First-principles data

When O adsorbed on clean Au(111), coverage 6.9 nm⁻² (0.87 nm² cell) is calculated with r²SCAN+rVV10 (remark: a rebuilt layer, which a real surface needn't reach; from a provisional projection), the baseline mean ICOHP per surviving Au–Au back bond, prior to modification, surface Au that goes on to bond 1 added O is -0.67 eV and the back-bond strength as mean ICOHP after modification, intact Au–Au bonds of surface Au bonded to 1 added O is -0.64 eV.